DFT results

Task: estimate the ωB97X-D3(BJ) result for the transition state for gas-phase oxidative addition of H2S to RhCl(CO)2 to give RhH(SH)Cl(CO)2 (on the singlet potential energy surface).
Answer: imag. freq. (abs. value) 679 cm^-1 and Hirshfeld group charge Q of the atoms originating from the first reactant 0.09 e

Task: estimate the PBEsol on HSE06 geometries result for an O vacancy with 2 N in place of 2 O beside it (charge +4; 0.9 Å into the amorphous Al2O3 from the interface; nearest its centre are N at 0.9 Å, N at 1.1 Å and In at 2.3 Å) in a stack of a-Al2O3 on bixbyite-type In2O3(001) (remark: atoms' shifts narrowly missed their lab check; one small model of the interface; includes a wider rearrangement of the stack; atoms move off their sites).
Answer: defect-induced In 3d BE shift in the initial-state approximation (one atom, 2.3 Å from the defect center) 1.57 eV, defect-induced O 1s BE shift in the initial-state approximation (one atom, 2.8 Å from the defect center) 0.40 eV, defect-induced O 1s BE shift in the initial-state approximation (one atom, 3.0 Å from the defect center) 1.01 eV, defect-induced O 1s BE shift in the initial-state approximation (one atom, 3.2 Å from the defect center) 1.27 eV, defect-induced O 1s BE shift in the initial-state approximation (one atom, 3.3 Å from the defect center) -0.37 eV and defect-induced In 3d BE shift in the initial-state approximation (one atom, 3.4 Å from the defect center) 1.58 eV

Q: What does HISS give for interstitial H in amorphous In-Mg-O with an In/Mg atomic ratio of 5/1 (model 1 (145 atoms/cell), Fermi level at EC, reservoir ½H2) (remark: a learned potential made the glass; not checked against measurements)?
A: The E_f at the most stable site (q = +1) is -1.12 eV, the energy of formation at the most favourable site (charge -1, only the hydride included at -1) is 0.60 eV and the lowest formation energy over all sites for a hydroxyl next to two trapped electrons at charge -1 is 0.38 eV.

Q: What does HSE06 give for the Te_Si-Te_Si complex in Si (total spin moment of 1 μB in the +1 charge state and 0 μB in the 0 charge state) (remark: depends on the cell's size)?
A: The (1+/0) thermodynamic transition level above the valence band edge is 1.06 eV and the (1+/0) thermodynamic transition level below the conduction band edge is 0.08 eV.

Q: What does harmonic transition-state theory on r2SCAN+rVV10//rev-vdW-DF2 give for the elementary step SiH2Cl2* → SiH2Cl* + Cl* on the Si termination of TaSi2(10-12) at 7.9 nm⁻² Br precoverage (periodic surface cell of 1.53 square nanometres) (remark: the same calculation in rev-vdW-DF2 missed its lab check on clean surfaces' barriers; the surface itself rearranges; an adsorbed state may be short-lived; it may split as it lands; the layer has a lower arrangement that the search missed; the layer rearranges into a higher form than its reference, and a lower one may exist; may include a further rebuilding of the surface; only an estimate, as no saddle converged)?
A: The lg(k_fwd/s⁻¹) at 200 °C is -15.7, the lg(k_fwd/s⁻¹) at 300 °C is -11.2 and the lg(k_fwd/s⁻¹) at 400 °C is -7.9.

Q: What does r²SCAN give for the point defect Co_Al in Al1 N1 (total spin moment of 4 μB in the 0 charge state and 3 μB in the -1 charge state) (remark: such values missed their lab check)?
A: The spectral width of the emission at T = 0 K (e⁻ capture, initial q = 0) is 0.53 eV and the free-to-bound emission linewidth at 0 K (hole capture in charge state -1) is 0.53 eV.

Q: What does rev-vdW-DF2 give for an ordered monolayer of the amine C8H19N (R-NH2 → RNH2*, R = octyl) on unpassivated tetragonal W2N(001) slab with the β-Mo2N structure (1-molecule cell, 5.46 molecules/nm²) (remark: this kind of calculation missed its lab check; such changes were mostly too negative; its size may be too small, as electrons can leak through the layer)?
A: The work function shift relative to the uncoated surface is -2.53 eV.

Task: estimate the HSE06-D3(BJ)//r2SCAN+rVV10 result for the etch step *Ga + *AsH2 + HCl(g) → *Ga-Cl + AsH3(g) (HCl turning AsH2 into AsH3, with its Cl going to Ga; once the site has reacted with 2 HCl) on bare (110)-oriented In0.5Ga0.5As substrate (lateral cell size: 1.46 nm²) (remark: not checked against measurements; other bonds change too; the alloy is an ordered stand-in).
Answer: reaction energy ΔE at the most favourable site found (isolated reactants to isolated products) -0.56 eV

Q: What does rev-vdW-DF2 give for a 3-atom Nb cluster on α-cristobalite SiO2(101) with 2.4 OSiMe3 and 2.4 OH per nm² (unreacted with the surface) (remark: the same calculation in r2SCAN+rVV10 missed its lab check; may include a change of the surface itself; an atom lies within the surface; the two forms lie at unlike depths, so it's no preference of shape; rests on an intact structure that is metastable against reacting with the surface; the heaped form may be barely stable, or a saddle)?
A: The energy of the heaped or upright form relative to the flat-lying form is 0.18 eV.

Q: What does PBE0-D3(BJ)/SMD//B3LYP-D4 give for the aqueous cleavage of the Ga-N bond of Ga(OH)F(H2O)-NHGa(OH)2(H2O) (a cluster model of GaN) by HF with H3O⁺ (3 further explicit waters, etchant at 1 mol/L, its parts already together, a path on which the metal first binds the new group) (remark: this method missed its lab check; includes the metal's uptake of water; the metal may hold too few waters; forms with a further bridge, which can be much lower, were left out)?
A: The Gibbs free energy of the reactant complex relative to the separated reactants at 25 °C is -38.1 kJ mol⁻¹, the Gibbs free energy of the intermediate (bond intact, new non-water ligand on the metal) relative to the separated reactants at 25 °C is -53.9 kJ mol⁻¹, the ΔG(TS2, Ga–N cleavage + H transfer) vs. separated reactants at 25 °C is 28.6 kJ mol⁻¹ and the ΔGPC relative to isolated reactants (T = 25 °C) is -76.1 kJ mol⁻¹.

Q: What does RPBE//rev-vdW-DF2 give for HCHO(ads) → CH2(ads) + O(ads) on Me-amd-precovered (2.5 nm⁻²) Rh(111) (1.57 nm² cell, Me-amd: N,N'-dimethylacetamidinate)?
A: The transition-state energy relative to the adsorbed reactant is 1.19 eV and the reverse activation energy relative to the separately adsorbed products is 1.25 eV.

Task: estimate the r²SCAN result for a Si dangling bond (Si₂Ge back-bonds) near the interface of SiO2 with Si0.75Ge0.25(110) strained to the Si lattice (0.8 Å into the Si0.75Ge0.25 from interface 2, total charge 0, reaction: Si• + HF → Si-F + H) (remark: one path at one site in one model; the released atom ends up bonded, not free; not checked against measurements).
Answer: initial-state energy relative to the isolated neutral dangling bond and gas-phase HF -0.09 eV, apparent activation energy relative to the separated neutral dangling bond and gas-phase HF 1.24 eV and final-state energy relative to the isolated neutral dangling bond and gas-phase HF -0.07 eV